Simulation summary

The (11-20) surface of wurtzite InN (P63mc) (7.1 Å film) was studied in PBE+rVV10L, where its electron affinity equals 4.87 eV. As measured, InN (P63mc) has an electron affinity of 5.8 eV (approximate value).